DFT results

Q: What does r2SCAN give for H at the Σ11 (113)[1-10] STGB of Al (fcc) (interstitial dopant, areal concentration 2.52×10¹⁸ m⁻²)?
A: The shortest H-Al distance is 1.75 Å and the expansion normal to the boundary, relative to the clean one is 0.07 Å.